First-principles data

ordered CdSe0.25Te0.75 [C2/m] by r2SCAN meta-GGA -> mean bond length between the Cd site and its 6 nearest neighbours 3.002 Å
HfTiN2 [P3m1] by MACE-MPA-0 (machine-learned potential) -> polycrystalline shear modulus in the Voigt-Reuss-Hill approximation 144.1 GPa, aggregate Young's modulus Y (VRH) 365.6 GPa, elastic stiffness coefficient c11 455.3 GPa, elastic stiffness coefficient c12 164.0 GPa, elastic stiffness coefficient c13 176.4 GPa, elastic stiffness coefficient c33 427.4 GPa